The etch step (*Ge)2SiCl2 + HCl(g) → (*Ge)SiCl3 + *GeH (HCl breaking the Si-Ge back bond; once the site has reacted with 1 Cl2; Ge in place of two of the site's Si neighbours) on Si(100) 2×1 with both atoms of every dimer bearing one Cl (surface unit cell of 1.18 nm²) was studied in HSE06-D3(BJ)//r²SCAN+rVV10 with a ωB97M-V cluster correction (remark: r2SCAN+rVV10 missed its lab check on barriers; a lower path may exist; includes the strain of a crowded layer), where its intrinsic barrier from the adsorbed state equals 2.22 eV, its energy of the transition state relative to the isolated reactants equals 2.05 eV, its Eb,rev equals 2.14 eV and its highest overall barrier between any state and a later state on the energy profile equals 2.22 eV. Within RPBE//r²SCAN+rVV10, the reaction O-H* + (O)2Zr(C5H5)(NMe2)* → (O)3Zr(C5H5)* + HNMe2 (later ligand exchange; following O-H* + ZrCp(NMe2)3 → O-Zr(C5H5)(NMe2)2* + HNMe2 and then O-H* + O-Zr(C5H5)(NMe2)2* → (O)2Zr(C5H5)(NMe2)* + HNMe2; the grafted Zr is bonded to two O of the surface) on non-crystalline SiO2 with 4.1 surface OH per nm² (surface cell area 1.45 nm²) (remark: r2SCAN+rVV10 missed its lab check on barriers; may be largely strain; one patch of a glass that a learned potential made) is found to have an activation energy of 0.19 eV, an energy barrier of the reverse surface reaction, from adsorbed products of 0.14 eV and an energetic span of the reaction path, desorption included (largest rise from any state to a later one) of 0.19 eV. Within ωB97M-V//r²SCAN+rVV10, the reaction O-Zr(C5H5)(NMe2)2* → O-Zr(C5H5)(NMeCH2)* + HNMe2 (hydrogen transfer between ligands; following O-H* + ZrCp(NMe2)3 → O-Zr(C5H5)(NMe2)2* + HNMe2; the grafted Zr is bonded to two O of the surface) on hydroxylated m-ZrO2(-111), OH_br density = 4.5 nm⁻² (br = bridging) (surface cell area 1.33 nm²) (remark: not checked against measurements) is found to have an activation energy of 2.24 eV, an energy barrier of the reverse surface reaction, from adsorbed products of 0.46 eV and an energetic span of the reaction path, desorption included (largest rise from any state to a later one) of 2.47 eV. Within r²SCAN+rVV10, the reaction [C4H7O]* + Ru(tmm)(CO)3 → [C4H7O]Ru(tmm)(CO)2* + CO (Ru(tmm)(CO)3 = tricarbonyl(trimethylenemethane)ruthenium) at a full inhibitor layer of butanal (bound by butanal → C4H7O* + ½ H2; 5.6 per nm²) on bare TiN(100) surface (1.78 nm² surface unit cell) (remark: not checked against measurements; an unconfirmed saddle; its electronic state is in doubt) is found to have a transition-state energy relative to the adsorbed state of 2.92 eV. Within RPBE//r²SCAN+rVV10, the reaction CH3* + H* → CH4(g) (recombinative desorption) at the two atoms of one dimer (Ge-CH3 and Ge-H) on otherwise clean Ge(001)-2×1 (2.56 nm² cell) (remark: r2SCAN+rVV10 missed its lab check on barriers) is found to have an activation energy of 2.30 eV and an energy barrier of the reverse surface reaction, from adsorbed products of 1.78 eV. The reaction N-H* + Ru(EtCp)(dmpd) → N-Ru(EtCp)* + Hdmpd (Ru(EtCp)(dmpd) = (2,4-dimethylpentadienyl)(ethylcyclopentadienyl)ruthenium) on amorphous Si3N4 with 4.3 NH2 and 4.3 NH per nm² (1.16 nm² cell) was studied in rev-vdW-DF2//r²SCAN+rVV10 (remark: r2SCAN+rVV10 missed its lab check on barriers; crowded by its periodic images; its edge-sharing tetrahedra may be unusually reactive; one patch of a glass that a learned potential made; the saddle may be that of another motion; the slab has a lower form), where its transition-state energy relative to the adsorbed state equals 1.25 eV and its apparent barrier (transition state vs. separated reactants) equals 0.41 eV. The reaction WF6 → WF5* + F* (dissociative adsorption) on (110) face of molybdenum with 0.5 monolayer of atomic oxygen in a (2×1) superstructure on threefold-coordinated hollow sites (surface cell area 1.12 nm²) was studied in RPBE//r²SCAN+rVV10 (remark: r2SCAN+rVV10 missed its lab check on barriers; a structure isn't fully relaxed), where its forward reaction barrier from the adsorbed state equals 0.08 eV, its apparent activation energy (TS relative to the separated reactants) equals 1.02 eV and its energetic span δE, max(Ej − Ei) with state j after state i equals 1.02 eV. Within r²SCAN+rVV10, the ligand transfer O* + COCl2 → O-COCl* + Cl*, which hands Cl to a top Al atom (originally bonded to 3 O) on pristine α-Al2O3(0001) (surface unit cell of 1.37 nm²) (remark: not checked against measurements; the barrier may be largely the molecule's release from another site) is found to have an intrinsic barrier from the adsorbed state of 0.69 eV, an energy of the transition state relative to the isolated reactants of -0.31 eV and an Eb,rev of 2.15 eV. The reaction SiH2CH3* → SiH* + CH4(g) (elimination from an adsorbed fragment; the group's CH3 leaves with one of its own H atoms) at the two atoms of one dimer (Ge-SiH2CH3 and Ge-H) on otherwise H-passivated Si(001)-2×1 surface (surface cell area 2.36 nm²) was studied in ωB97M-V//r²SCAN+rVV10 with a CCSD(T) cluster correction (remark: not checked against measurements), where its activation energy equals 2.92 eV and its energy barrier of the reverse surface reaction, from adsorbed products equals 1.21 eV. The reaction C2H2(g) → C2H2* (addition to dangling bonds; one C atom bonds to the bare site) at a bare C atom at a step's edge on H-precovered 4H-SiC(0001) surface with bilayer steps, bare only where the reaction needs open sites (H* on an C next to the site, 2.62 nm² cell) was studied in HSE06-D3(BJ)//r²SCAN+rVV10 (remark: r2SCAN+rVV10 missed its lab check on barriers), where its forward reaction barrier from the adsorbed state equals 0.31 eV, its apparent activation energy (TS relative to the separated reactants) equals 0.06 eV, its energy barrier of the reverse step equals 1.17 eV and its energetic span δE, max(Ej − Ei) with state j after state i equals 0.31 eV. Within r²SCAN+rVV10, the reaction O-H* + Ru(EtCp)(dmpd) → O-Ru(EtCp)* + Hdmpd (first ligand exchange; dmpd = 2,4-dimethylpentadienyl) on hydroxylated monoclinic-phase HfO2 (-111), OH site density 2.3 per nm² terminal plus 2.3 per nm² bridging (surface cell area 1.31 nm²) (remark: this method missed its lab check on barriers; the saddle may be that of another motion) is found to have a forward reaction barrier from the adsorbed state of 1.34 eV, an apparent activation energy (TS relative to the separated reactants) of 0.23 eV, an energy barrier of the reverse surface reaction, from adsorbed products of 0.78 eV and an energetic span of the reaction path, desorption included (largest rise from any state to a later one) of 2.34 eV. Within RPBE//r²SCAN+rVV10, the reaction HCOOH → O2CH* + H* (by O-H scission) on clean (110) surface of tungsten (1.13 nm² surface unit cell) (remark: r2SCAN+rVV10 missed its lab check on barriers) is found to have a transition-state energy relative to the adsorbed state of 0.67 eV and an apparent barrier (transition state vs. separated reactants) of -0.08 eV.